| compound | space group | case | theory | remark | result |
|---|---|---|---|---|---|
| amorphous In-Ga-Zn oxide (In:Ga:Zn = 1:1:2) | - | Ga atom (neighbours O at 1.82, 1.85 and 1.86 Å; H at 1.65 Å; nearest metal Ga at 3.01 Å; 1.65 Å from the defect) at an O vacancy holding one H (charge +1; as H on metal; the missing O was bonded to 1 Ga and 2 Zn; nearest metals Ga at 1.9 Å, Zn at 1.9 Å, Zn at 2.5 Å, Ga at 3.3 Å and Zn at 3.4 Å) | HSE06 on r2SCAN geometries | such values missed their lab check; a learned potential made the glass | nuclear quadrupole coupling constant C_Q of ⁷¹Ga -9.5 MHz; EFG asymmetry parameter η 0.26 |
| Pca2₁ ZrO2 | - | -1% biaxial strain relative to the polar phase's (011) plane, lowest-energy orientation for this phase | r2SCAN | not checked against measurements | smallest pseudocubic lattice constant 5.073 Å; intermediate-length cell edge in the pseudocubic setting 5.090 Å; length of the longest pseudocubic cell edge 5.233 Å |
| OH-terminated amorphous SiO2 (4.1 OH nm⁻²) | - | reaction O-H* + O-Ge(OH)3* → (O)2Ge(OH)2* + H2O (condensation; following O-H* + GeCl4 → O-GeCl3* + HCl and then O-GeCl3* + H2O → O-GeCl2(OH)* + HCl and then O-GeCl2(OH)* + H2O → O-GeCl(OH)2* + HCl and then O-GeCl(OH)2* + H2O → O-Ge(OH)3* + HCl; the grafted Ge is bonded to one O of the surface), periodic cell with a 1.45 nm² cross section | HSE06-D3(BJ)//r2SCAN+rVV10 | one patch of a glass that a learned potential made | slab LUMO energy relative to vacuum after the reaction step (any gaseous product removed) -1.85 eV |
| nitrided Si(001)/SiO2 stack | - | O atom (bonded to 2 Si at 1.61 to 1.65 Å with an angle of 148°; 1.9 Å from the defect's centre; 0.3 Å into the amorphous SiO2 from the interface) at a regular Si-Si bond with added H and OH (charge 0; 1.0 Å into the Si from the interface) in a stack | r2SCAN ΔSCF on HSE06 geometries | atoms' shifts narrowly missed their lab check; one small model of the interface | O 1s CLS vs. the same atom with the defect absent 0.16 eV |
| a-InGaZnO4 (6.9 OH/nm²) | - | band of the bend of OH bonded to Ga and In (the highest in wavenumber of 4 such; one mode per cell) at the reacting site before the step O-SiH2(NEt2)* + H2O → O-SiH2(OH)* + HNEt2 (earlier: SiH2(NEt2)2 binds at O-H and loses NEt2 as HNEt2), lateral cell size 1.2 nm² | rev-vdW-DF2 | such values missed their lab check in r2SCAN+rVV10; one small patch, and a learned potential made the glass | band position (harmonic approximation) 1140 cm^-1 |
| H/Si(111) (1 ML, one H on each top Si) | - | reacted CF3COOH (turned into C2H2F3O2 (with H from the slab, on Si)), surface coverage 0.87 nm⁻² | r2SCAN on r2SCAN+rVV10 geometries | other products may be lower | change in the vacuum energy level from the adsorbate-free to the adsorbate-covered surface 0.30 eV |
| breaking of the P–O linkage by the HF2⁻ ion in water for phosphosilicate glass modeled as the PO(OH)2-OPO(OH)2 cluster | - | 3 additional explicit water molecules, 1 M etchant, associative mechanism | ωB97M-V/SMD//B3LYP-D4 | this method missed its lab check | electronic energy of the first intermediate (adduct) relative to the separated reactants -62.4 kJ/mol |
| 4H-silicon carbide | - | C-site vacancy next to a Sc substitutional on Si, 4H polytype, charge 0, spin 1/2, on the hexagonal site of C and the quasi-cubic site of Si, about Cs symmetry, nucleus: Si with 4 C at 1.88 to 1.89 Å, 3.01 Å from the atom with the most spin, mean of 2 alike | DD-PBE0 on HSE06 geometries | - | Voronoi spin population of the atom 0.012 electrons |
| gas-phase ligand exchange Rh(C2H4)2(acac) + SiH3N(CH3)2 → Rh(N(CH3)2)(C2H4)2 + SiH3OC(CH3)(CHC(CH3)(O)) | - | acac: acetylacetonate | ωB97X-D3(BJ) | - | entropy change of the reaction at 298 K and 1 bar 19.1 J/(mol K); reaction zero-point energy change ΔE_ZPE -3.7 kJ/mol |
| lone hydrogen adatom on monolayer MoSe2 | - | - | transition-state theory on PBEsol with r2SCAN+rVV10's prefactor | the same calculation in r2SCAN+rVV10 missed its lab check on barriers | single-path hopping rate in the most favorable direction at 25 °C 0.00022 s⁻¹; single-path hopping rate in the most favorable direction at 100 °C 0.55 s⁻¹; single-path hopping rate in the most favorable direction at 250 °C 4300 s⁻¹; single-path hopping rate in the most favorable direction at 400 °C 640000 s⁻¹ |
| reaction in which H2O2 in water oxidizes the indium–arsenic bond of the InAs model cluster In(OH)2(H2O)-AsH2 | - | 2 more waters included explicitly, 1 mol dm⁻³ etchant, oxidation proceeds stepwise | ωB97M-V/SMD//B3LYP-D4 | this method missed its lab check; includes the metal's uptake of water; the metal may hold too few waters | ΔEel(separated reactants → reactant complex) -74.9 kJ/mol; relative electronic energy of TS1 (In–O formation and H transfer, separated reactants set to zero) -27.3 kJ/mol; electronic energy of the intermediate (bond intact, new non-water ligand on the metal) relative to separated reactants -72.4 kJ/mol; ΔE_elec of the product complex vs. separated reactants -331.0 kJ/mol |
| amorphous phase of In-Ga-Zn-O with 1:3:2 cation stoichiometry | - | In atom (bonded to 5 O; 3.11 Å from the defect) at interstitial H (charge +1; as a hydroxyl; nearest metals Zn at 2.3 Å, In at 2.6 Å, Ga at 2.8 Å, Zn at 2.9 Å and Ga at 2.9 Å) | LAK on r2SCAN geometries | such values missed their lab check, which had only other elements; a learned potential made the glass; includes a lasting rearrangement of the glass; the sign means little, as η is near 1 | C_Q(¹¹⁵In) -242 MHz |
| aqueous reaction of HCl with NbO(OH)2-NHNbO(OH)2 (a model cluster for the oxidised surface of niobium nitride) that breaks the Nb–N bond | - | 3 additional explicit water molecules, 1 M preassociated etchant, incoming ligand binds to the metal first | r2SCAN-D4/SMD//B3LYP-D4 | this method missed its lab check; includes the metal's uptake of water; the metal may hold too few waters; forms with a further bridge, which can be much lower, were left out | Gibbs free energy of association of the separated reactants into the reactant complex at 25 °C -82.2 kJ/mol; G(intermediate) − G(separated reactants) at 25 °C (bond intact, new non-aqua ligand on the metal) -92.0 kJ/mol; ΔG‡ of the second TS (Nb–N scission with H transfer, 25 °C) measured from the separated reactants -59.5 kJ/mol; Gibbs free energy change from the separated reactants to the product complex at 25 °C -139.8 kJ/mol |
| hydroxylated (0001) surface of α-Al2O3 with a bridging OH density of 15.3 nm⁻² | - | reaction O-AlEt2* + O3 → O-AlEt(CH2CH2-OOOH)* (oxidant's insertion; following O-H* + AlEt3 → O-AlEt2* + C2H6; the grafted Al is bonded to one O and one OH of the surface), 1.37 nm² slab cell | RPBE//r2SCAN+rVV10 | not checked against measurements | reaction energy from separated reactants to product -1.48 eV; reaction energy at the most stable site found, from separated reactants to product -1.50 eV |
| Ni2Si (dinickel silicide) | Pnma | Sb substitutional on Si | RPBE on r2SCAN geometries | not checked against measurements | heat of solution of antimony (references: bulk Sb and bulk Si) 2.02 eV |
| amorphous Ga-Zn-O with Ga:Zn = 1:1 | - | O atom (neighbours Ga at 1.85 Å (which has 4 O), Ga at 1.88 Å (4 O), Zn at 1.94 Å (4 O)), defect-free, melt-quenched sample 1, broadened by 1 eV, energy scale aligned to the experimental peak of ZnO | LAK with a full core hole on r2SCAN geometries | such values missed their lab check; a learned potential made the glass | O K-edge absorption onset at a cross section of 0.25 Mb 532.60 eV; center of mass of the O K-edge XAS spectrum between 528 and 548 eV 538.75 eV; E_peak (O K-edge XAS, peak 1 of 2) 534.3 eV; position of the 2nd of 2 oxygen K-edge absorption peaks 536.5 eV |